compound & space group & theory & lowest ω_opt(Γ) (< 0 if imaginary) [1/cm] \\
\hline
Ir3NbV2 & P4/mmm & SevenNet-0 (machine-learned potential) & 52.32 \\